First-principles data

Task: estimate the LDA result for KLi4TaO5 [P-1, No. 2] (remark: doubtful).
Answer: mean distance from Ta to its 5 nearest neighbours 1.947 Å

Q: What does PBE give for TaNb3O10 [Pm]?
A: The mean distance from Ta to its 5 nearest neighbours is 1.940 Å and the mean distance from Nb to its 5 nearest neighbours is 1.939 Å.